HfTiIr4Zn2 (space group I-4m2) by r2SCAN meta-GGA → DOS within ~0.4 eV of EF 0.372 states/eV per atom
TaTiP (space group Pnma) by PET-OMat-S (machine-learned potential) → mean atomic volume 15 A^3/atom
rhombohedral molybdenum disulfide (space group R3̄m) by r2SCAN+rVV10 → a 3.194 Å, lattice parameter c 19.93 Å, volumetric mass density 4.529 g cm⁻³, average nearest-neighbor distance 2.418 Å; vs experiment: MoS2 (hexagonal, molybdenite, P63/mmc): density 5.06 g/cm³ (288 K)
trigonal CrW₃C₂N₂ (space group P3m1) by OFR2 → DOS within ~0.2 eV of EF 0.346 states/eV per atom